BEEF-vdW gives ScAsTe [P4/nmm] a density of states within about 0.4 eV of the Fermi level of 0.322 states/eV per atom.
DFT-LDA gives the magnesium beryllium selenide MgBeSe₂ [Cm] (remark: doubtful: it includes the strain energy of another functional's geometry) a formation energy of -0.97 eV per atom.
HISS predicts that the hafnium zirconium selenide Hf₄ZrSe₁₀ [C2/m] has a theoretical band gap of 1.41 eV.
DFT (PBEsol) gives MnGa₆ intermetallic [Cmcm] a density of states within about 0.4 eV of the Fermi level of 0.331 states/eV per atom.